Calculated properties

clean (001)-oriented C54 TiSi2 surface, surface Ti atom (bonded to 6 Si, and to O and C of the adsorbate; level with the adsorbate-free surface's top heavy atom) beside reacted CoCp(CO)2 (split into C5H5Co (on Si and Ti), CO (on Ti) and CO (on Si and Ti)), coverage 0.64 per nm²; PBEsol ΔSCF on r2SCAN+rVV10 geometries (remark: its lab check passed, but had no case like this; the thin slab distorts; the surface is metastable, as it has a lower form; its calibration, in a metal, may not carry over; other products may be lower); Ti 2p3/2 core-level binding energy relative to EF (calibrated against one experimental peak): 453.97 eV
pristine TiN(100), surface Ti atom (bonded to 5 N, and to C of the adsorbate; level with the adsorbate-free surface's top heavy atom) beside intact adsorbed MeCHO, coverage 0.86 per nm²; r2SCAN ΔSCF on r2SCAN+rVV10 geometries (remark: its lab check passed, but had no case like this; its calibration, in a metal, may not carry over); Ti 2p3/2 core-level binding energy relative to EF (calibrated against one experimental peak): 454.99 eV
MIM structure with a monoclinic HfO2(010) dielectric, TiN(001) electrodes and 3.7 × 10¹⁴ cm⁻² of excess O, Ti atom (bonded to 2 O at 1.91 to 2.51 Å and 5 N at 2.11 to 2.40 Å; bonded to the added O; 0.3 Å outside the electrode's outer plane) at interstitial O (2.0 Å into the monoclinic HfO2(010) from the electrode's outer plane) in a stack; LAK ΔSCF on r2SCAN geometries (remark: atoms' shifts narrowly missed their lab check; one small model of the interface; includes a wider rearrangement of the stack); Ti 2p3/2 core-level binding energy referenced to EF and calibrated against one experimental peak: 456.08 eV; Ti 2p core-level shift (CLS) referenced to the mean binding energy within the electrode in the absence of the defect: 1.24 eV